First-principles data

[HSE06] GaN, complex of manganese incorporated on the gallium sublattice and a lithium interstitial defect, charge 0, spin 5/2, about Cs symmetry, nucleus: Ga with 4 N at 1.93 to 1.96 Å, 3.14 Å from the atom with the most spin, mean of 2 alike (remark: the isotropic part lacks core polarization): isotropic hyperfine parameter a(⁶⁹Ga) = 6.62 MHz, Ga-69 dipolar hyperfine constant A_dip (A∥ = A_iso + 2A_dip) = 0.59 MHz
[PBEsol on HSE06 geometries] monoclinic Ga₂O₃, iron incorporated on the gallium sublattice, charge -1, spin 2, on the Ga site with 6 O at a mean 2.00 Å, about Cs symmetry, nucleus: Ga with 4 O at 1.80 to 1.88 Å, 3.28 Å from the atom with the most spin, mean of 2 alike (remark: rough, as it's sensitive to the k-mesh; the isotropic part lacks core polarization): isotropic hyperfine parameter a(⁶⁹Ga) = 8.54 MHz, Ga-69 dipolar hyperfine constant A_dip (A∥ = A_iso + 2A_dip) = 0.53 MHz